DFT results

Calculations on K2Li4UO6 (P-3m1) with MACE-MPA-0 (machine-learned potential) yield a formation energy of -2.3 eV/atom.
Calculations on PdAu5Ni4 (Cmmm) with PBEsol yield a formation energy of 0.1 eV/atom.
Calculations on Hf4Pt3Ag (Pm) with r2SCAN+rVV10 yield a formation energy of -0.9 eV/atom.
With LDA, we obtain for ScAuAl (P-62m) (remark: doubtful: it includes the strain energy of another functional's geometry) a formation energy of -0.8 eV/atom.
With r2SCAN+rVV10, we obtain for Ta4V2Ge5 (Ibam) (remark: doubtful: it includes the strain energy of another functional's geometry) a formation energy of -0.4 eV/atom.
Calculations on BaNiBiO6 (P312) with r2SCAN yield a formation energy of -1.3 eV/atom.
Calculations on IrPtPdSi3 (P4mm) with MACE-MPA-0 (machine-learned potential) (remark: doubtful: it relaxed to a cell whose proportions differ from the given one's by over 8%) yield a formation energy of -0.3 eV/atom.
Calculations on Ti4PbSiC2 (P-6m2) with r2SCAN+SOC yield a formation energy of -0.8 eV/atom.
Calculations on Sc3VCo4 (P4/mmm) with RPA@r2SCAN yield a formation energy of -0.2 eV/atom.
Calculations on Ta2Rh2GaAl (P-6m2) with r2SCAN yield a formation energy of -0.6 eV/atom.
With LDA, we obtain for Y3Ga5O12 (Ia-3d) (remark: doubtful: it includes the strain energy of another functional's geometry) a formation energy of -3.0 eV/atom.
Calculations on MnCo3Ni12 (P4/mmm) with BEEF-vdW (remark: doubtful: it includes the strain energy of another functional's geometry) yield a formation energy of 0.0 eV/atom.
Calculations on Cd3Hg3Se5Te (C2/m) with BLYP (remark: doubtful: it includes the strain energy of another functional's geometry) yield a formation energy of -0.3 eV/atom.
Calculations on NaC (Fm-3m) with LDA yield a formation energy of 2.6 eV/atom. When Na2C2 (I41/acd) is measured, the formation enthalpy is 17.16 kJ/mol, or 0.04446 eV/atom (298 K).
Calculations on Co4PtNi (Pmm2) with PBEsol yield a formation energy of 0.0 eV/atom.
With HSE06, we obtain for Zr3Ti3Ga2 (P-6m2) (remark: doubtful: it includes the strain energy of another functional's geometry) a formation energy of -0.3 eV/atom.
With HSE06, we obtain for CoAu2In (Pmmm) (remark: doubtful: it includes the strain energy of another functional's geometry) a formation energy of -0.1 eV/atom.
Calculations on Ni2Co3 (I4/mmm) with PET-OMat-S (machine-learned potential) yield a formation energy of 0.0 eV/atom.
With TM, we obtain for IrPb (P63/mmc) a formation energy of 0.3 eV/atom.
Calculations on Ta3W5 (R32) with MACE-MPA-0 (machine-learned potential) yield a formation energy of 0.0 eV/atom.
With r2SCAN, we obtain for In4Al2N3As3 (P3m1) a formation energy of -0.1 eV/atom.
Calculations on Sr2Fe4GeP3 (Amm2) with MACE-MPA-0 (machine-learned potential) yield a formation energy of -0.7 eV/atom.
With HSE06, we obtain for Nb8Cr (I4/mmm) a formation energy of 0.1 eV/atom.
Calculations on MnNi6In (P4/mmm) with SevenNet-l3i5 (machine-learned potential) yield a formation energy of -0.1 eV/atom.